Computed values

PBE predicts that Sr4HfZrSn2O12 [I4/m] has an energy relative to the composition-weighted average of Sr2HfSnO6 and Sr2ZrSnO6 in their P4/m forms of 0.181 meV atom⁻¹.